| Crystal | Symmetry | Case | Functional | ρ(300 K) for 8 nm × 8 nm wire (r2SCAN, SOC-corrected where applicable) [μΩ·cm] |
|---|---|---|---|---|
| NiZnAl4 | P4/mmm | spin-orbit: if heavy | DFT-r2SCAN | 13.2 |